Calculated properties

| Formula | Symmetry | Case | Functional | Remark | Result |
|---|---|---|---|---|---|
| wurtzite AlN | P6_3mc, hexagonal | Ge(Al)-Ge(Al) complex, charge +1, spin 1/2, about Cs symmetry, nucleus: N with 3 Al at 1.90 to 1.91 Å and 1 Ge at 1.94 Å, 1.94 Å from the atom with the most spin, mean of 2 alike | DFT-HSE06 | this charge is never the stable one | a_iso(¹⁴N) 36.5 MHz; dipolar hyperfine coupling T of ¹⁴N (A∥ = A_iso + 2T) 2.95 MHz; ¹⁴N quadrupole coupling constant e²qQ/h 1.69 MHz; EFG asymmetry (Vxx − Vyy)/Vzz 0.07; net spin within the atom's Voronoi cell 0.067 electrons; s-orbital spin population in the atom's PAW sphere 0.012 electrons |
| beta-Si3N4 | - | Mg(Si)-P(Si) complex, charge +1, spin 1, about C1 symmetry, nucleus: N with 2 Si at 1.74 Å and 1 Mg at 1.98 Å, with the most spin | r²SCAN on HSE06 geometries | in a test radical the isotropic part was over 25% off the all-electron value | a_iso(¹⁴N) 21.3 MHz; dipolar hyperfine coupling T of ¹⁴N (A∥ = A_iso + 2T) 17.0 MHz |
| sinoite (Si2N2O) | - | Al(Si)-N(O) complex, charge 0, spin 1, about C1 symmetry, nucleus: N with 3 Si at 1.70 to 1.73 Å, 2.71 Å from the atom with the most spin | r²SCAN on HSE06 geometries | in a test radical the isotropic part was over 25% off the all-electron value | a_iso(¹⁴N) 3.99 MHz; dipolar hyperfine coupling T of ¹⁴N (A∥ = A_iso + 2T) 1.85 MHz |
| wurtzite GaN | P6_3mc, hexagonal | Au(i) defect, charge 0, spin 1/2, about C1 symmetry, nucleus: N with 4 Ga at 1.90 to 1.96 Å, 1.9 Å from the atom with the most spin | r²SCAN on HSE06 geometries | in a test radical the isotropic part was over 25% off the all-electron value | a_iso(¹⁴N) 27.4 MHz; dipolar hyperfine coupling T of ¹⁴N (A∥ = A_iso + 2T) 3.52 MHz |
| HfO2 | Pca2_1, orthorhombic | Mg(Hf)-N(O) complex, charge +2, spin 1/2, on the O site with 3 Hf at a mean 2.10 Å, about C1 symmetry, nucleus: N with 2 O at 1.34 to 1.36 Å, 1 Mg at 2.29 Å and 1 Hf at 2.31 Å, part of the defect and with the most spin | r²SCAN on HSE06 geometries | the electron may be partly the host's own; in a test radical the isotropic part was over 25% off the all-electron value | a_iso(¹⁴N) 49.0 MHz; dipolar hyperfine coupling T of ¹⁴N (A∥ = A_iso + 2T) 36.5 MHz |
| h-BN | - | Mg(B)-Mg(B) complex, at the measured lattice, charge -1, spin 1/2, about C1 symmetry, nucleus: N with 2 B at 1.40 to 1.41 Å and 1 Mg at 1.97 Å, 2.66 Å from the atom with the most spin | r²SCAN on HSE06 geometries | this charge is never the stable one; in a test radical the isotropic part was over 25% off the all-electron value | a_iso(¹⁴N) 19.8 MHz; dipolar hyperfine coupling T of ¹⁴N (A∥ = A_iso + 2T) 4.74 MHz |
| wurtzite ZnO | P6_3mc, hexagonal | Ag(Zn)-N(O) complex, charge +2, spin 1, about Cs symmetry, nucleus: N with 1 O at 1.26 Å, 1 Zn at 2.05 Å and 1 Ag at 2.13 Å, part of the defect and with the most spin | r²SCAN on HSE06 geometries | in a test radical the isotropic part was over 25% off the all-electron value | a_iso(¹⁴N) 35.4 MHz; dipolar hyperfine coupling T of ¹⁴N (A∥ = A_iso + 2T) -15.8 MHz |